First-principles data

Q: What does PET-OMat-S (machine-learned potential) give for the (110) surface of TiRuNiAl (space group P4mm, no. 99) (film thickness 6.4 Å)?
A: The surface formation energy is 1.92 J/m².